Computed values

tetragonal TaRhIr2 (P4/mmm) by r2SCAN => (ρλ)_ab 12.08 10⁻¹⁶ Ω m², c-axis resistivity–mean free path product 13.34 10⁻¹⁶ Ω m²
trigonal Ba2Cu (P-3m1) by PBEsol => (ρλ)_ab 23.65 10⁻¹⁶ Ω m², c-axis resistivity–mean free path product 22.13 10⁻¹⁶ Ω m²
VPdS2 (R-3m) by r2SCAN => (ρλ)_ab 19.47 10⁻¹⁶ Ω m², c-axis resistivity–mean free path product 93.30 10⁻¹⁶ Ω m²
NbWRhAl (P4mm) by r2SCAN => (ρλ)_ab 9.350 10⁻¹⁶ Ω m², c-axis resistivity–mean free path product 18.27 10⁻¹⁶ Ω m²
tetragonal Sr2Ir2GaSi (P4mm) by PBEsol => (ρλ)_ab 21.83 10⁻¹⁶ Ω m², c-axis resistivity–mean free path product 18.70 10⁻¹⁶ Ω m², Poisson's ratio from the Hill-averaged bulk and shear moduli 0.189, v_L (polycrystal) 3.577 km s⁻¹, transverse acoustic velocity v_T in polycrystalline form 2.215 km s⁻¹, Debye temperature derived from elastic moduli 257.6 K
tetragonal GaAs (I4mm) by r2SCAN => (ρλ)_ab 8.922 10⁻¹⁶ Ω m², c-axis resistivity–mean free path product 26.19 10⁻¹⁶ Ω m²
tetragonal YHfNi (P4/nmm) by PBEsol => (ρλ)_ab 12.11 10⁻¹⁶ Ω m², c-axis resistivity–mean free path product 16.63 10⁻¹⁶ Ω m², Poisson's ratio from the Hill-averaged bulk and shear moduli 0.325, v_L (polycrystal) 4.063 km s⁻¹, transverse acoustic velocity v_T in polycrystalline form 2.069 km s⁻¹, Debye temperature derived from elastic moduli 250.6 K
hexagonal Ru2Ni (P-62m) by PBEsol => (ρλ)_ab 8.459 10⁻¹⁶ Ω m², c-axis resistivity–mean free path product 5.362 10⁻¹⁶ Ω m², Poisson's ratio from the Hill-averaged bulk and shear moduli 0.305, v_L (polycrystal) 6.507 km s⁻¹, transverse acoustic velocity v_T in polycrystalline form 3.446 km s⁻¹, Debye temperature derived from elastic moduli 494.7 K